MoO12Sc6 (space group R-3) by Slack's formula on r2SCAN's elastic constants => lattice thermal conductivity at 300 K by Slack's formula 7.3 W/(m K)
CNiZr3 (010) (space group Cmcm), without spin polarization by r2SCAN meta-GGA => work function 3.71 eV